DFT results

compound, case, method, remark, result
amorphous HfO2 with 6.7×10¹⁴ F atoms/cm², "etch step *HfF4 + *O + HF(g) + H2O(g) → *HfF4-F + *O-H + H2O(g) (HF splitting its H-F bond over HfF4 and O, with H2O as the proton's relay), at a site where one Hf atom starts bonded to O at 1.96, O at 2.03, O at 2.03, F at 2.16, F at 2.18, F at 2.25, F at 2.43 Å, 1.19 nm² cell", RPBE//r2SCAN+rVV10, "not checked against measurements; one patch of a glass that a learned potential made; one site of one small amorphous model; the surface is metastable, as it has a lower form", total binding energy of the two co-adsorbed molecules before reaction (negative if bound) -0.63 eV
β-Si3N4(0001) at surface densities of 6.0 F nm⁻² and 6.0 NH nm⁻², "etch step (*N)2(*NH)SiF + HF(g) + NH3(g) → (*N)2SiF2···*NH2 + NH3(g) (HF adding across the Si-N back bond (to *NH), with NH3 as the proton's relay), 1.50 nm² cell", HSE06-D3(BJ)//r2SCAN+rVV10 with a ωB97M-V cluster correction, not checked against measurements, total binding energy of the two coadsorbed reactants relative to the free molecules and surface (negative if bound) -1.07 eV; energy of reaction for infinitely separated reactants and products 0.28 eV; reaction energy before product desorption (relative to isolated reactants) -0.19 eV; energy required to desorb the volatile reaction product 0.47 eV
α-cristobalite SiO2(101) surface with 4.9 single silanols/nm², "etch step (*O)3Sn(OH) + HF(g) + H2O(g) → (*O)3SnF + H2O(g) + H2O(g) (HF replacing OH, with H2O as the proton's relay; Sn in place of the reacting Si atom), 1.63 nm² cell", HSE06-D3(BJ)//r2SCAN+rVV10 with a CCSD(T) cluster correction, "not checked against measurements; a lower adsorbed state, with the proton already passed, may exist", total binding energy of the two coadsorbed reactants relative to the free molecules and surface (negative if bound) -1.41 eV
"Si(100)-(2×1):H,OH in which every dimer carries one OH and one H and every OH sits on the same side of the row", "etch step (*Si)2(*SiH)Si(OH) + HF(g) + H2O(g) → (*Si)2SiF(OH) + *SiH2 + H2O(g) (HF breaking the Si-Si dimer bond, with H2O as the proton's relay), 1.18 nm² cell", ωB97M-V//r2SCAN+rVV10, not checked against measurements, total binding energy of the two co-adsorbed molecules before reaction (negative if bound) -1.04 eV; reaction energy at infinite separation of both reactants and products -1.58 eV
"Si0.5Ge0.5(100)-(2×1), with one H on each dimer atom", "etch step (*Ge)2SiF2 + HF(g) + H2O(g) → (*Ge)SiF3 + *GeH + H2O(g) (HF breaking the Si-Ge back bond, with H2O as the proton's relay; once the site has reacted with 1 HF), at a site where one Si atom starts bonded to F at 1.60, F at 1.60, Ge at 2.37, Ge at 2.37 Å, 1.22 nm² cell", rev-vdW-DF2//r2SCAN+rVV10, not checked against measurements; one random arrangement of the alloy, "total binding energy of the two co-adsorbed molecules before reaction (negative if bound) -0.74 eV; reaction energy at infinite separation of both reactants and products -0.97 eV; ΔE from separated reactants to adsorbed products, prior to desorption -1.08 eV; desorption energy of the gaseous reaction product 0.10 eV"